Computed values

compound	space group	system	theory	remark	result
trigonal ZnAg7Au3	P3, no. 143	V(Ag)[0] (next to 7 Ag, 2 Au and 2 Zn), vs. pure elements, 33 atoms/cell	r²SCAN	-	ΔEf 0.73 eV
hexagonal GaN	-	Co(Ga), 1 out of 18	LDA	doubtful: it includes the strain energy of another functional's geometry	ΔE_sub 3.42 eV